DFT results

| crystal | symmetry | theory | calculated lowest direct bandgap [eV] |
|---|---|---|---|
| triclinic Fe1 Li1 Ni1 O8 V2 | P-1 | r²SCAN+U | 2.32 |
| trigonal Gd2 I2 Sn1 | P-3m1 | r²SCAN+rVV10 | 0.53 |
| Y2MnFeO6 | P21/c | r²SCAN+U | 1.28 |
| MgIn2Se4 | R-3m | GGA-PBE | 0.47 |
| monoclinic Be1 Ge1 Li2 O4 | P2<sub>1</sub>/c | HSE | 6.50 |
| monoclinic Br1 I5 La2 | Pm | HSE | 3.33 |
| tetragonal Cr1 Mn1 O4 Zn1 | P4<sub>3</sub> | HSE | 2.56 |
| Ge(SO4)(TeO3) | P3 | HSE | 5.32 |